[PET-OMat-S (machine-learned potential)] Y2CrFeIn in Pmma, 2 + 2 superlattice: K0 = 64 GPa
[RPA@r²SCAN] L12 Pd3Sn: E_form = -0.56 eV/atom